First-principles data

r2SCAN+rVV10//rev-vdW-DF2 run on reaction Rh(acac)(cod)* → Rh(cyclo[CH2CH2CHCHCH2CHCHCH])(acac)* + H* on Rh(111) precovered with 5.7 NH per nm², 1.57 nm² cell, acac: acetylacetonate, cod: 1,5-cyclooctadiene (remark: the same calculation in rev-vdW-DF2 missed its lab check on clean surfaces' barriers; the slab's lower magnetic state isn't used; it binds differently on the clean surface) finished: transition-state destabilization relative to the clean surface, both energies referenced to the gas (positive = less stable) = 2.21 eV
optB88-vdW//rev-vdW-DF2 run on reaction Ru(acac)2(CO)2* → Ru(acac)(CO)2* + acac* on Ru(0001) precovered with 7.5 H per nm², 1.59 nm² cell, acac: acetylacetonate (remark: the same calculation in rev-vdW-DF2 missed its lab check on clean surfaces' barriers; the saddle is mainly another motion than the bond's breaking; the clean surface's value is doubtful) finished: transition-state destabilization relative to the clean surface, both energies referenced to the gas (positive = less stable) = 0.31 eV
rev-vdW-DF2 run on reaction MoO2(acac)2* → MoO(acac)2* + O* on Mo(110) precovered with 3.4 C2H5 per nm², 1.75 nm² cell, acac: acetylacetonate (remark: this method missed its lab check on clean surfaces' barriers; it binds differently on the clean surface) finished: transition-state destabilization relative to the clean surface, both energies referenced to the gas (positive = less stable) = 1.46 eV
optB88-vdW//rev-vdW-DF2 run on reaction Ir(MeCp)(chd)* → Ir(cyclo[C(CH2)CHCHCHCH])(chd)* + H* on Ir(111) precovered with 5.6 NH per nm², 1.61 nm² cell, chd: 1,3-cyclohexadiene (remark: the same calculation in rev-vdW-DF2 missed its lab check on clean surfaces' barriers; the layer has a lower arrangement that the search missed; the barrier may be too high, as the path starts above the reactants' lowest state; the search may have missed a lower arrangement of the layer; it binds differently on the clean surface) finished: transition-state destabilization relative to the clean surface, both energies referenced to the gas (positive = less stable) = 0.74 eV
rev-vdW-DF2 run on Al(CH3)3_ad → Al(CH3)2_ad + CH3_ad on CuAl2(001) (θ phase, Al-terminated, 6.8 preadsorbed CH3/nm²), slab cell with a surface area of 1.46 nm² (remark: this method missed its lab check on clean surfaces' barriers; the surface itself rearranges; the layer rearranges into a higher form than its reference, and a lower one may exist; it binds differently on the clean surface) finished: transition-state destabilization relative to the clean surface, both energies referenced to the gas (positive = less stable) = 1.36 eV
optB88-vdW//rev-vdW-DF2 run on the reaction Si3H8* → SiH3SiH2* + SiH3* on Si-terminated tetragonal MoSi2(112) precovered with 12.1 O per nm², 1.24 nm² cell (remark: the same calculation in rev-vdW-DF2 missed its lab check on clean surfaces' barriers; the layer has a lower arrangement that the search missed; the surface itself rearranges; may include a further rebuilding of the surface; a lower path, on which other bonds change too, may exist; only an estimate, as no saddle converged; it binds differently on the clean surface) finished: transition-state destabilization relative to the clean surface, both energies referenced to the gas (positive = less stable) = 0.33 eV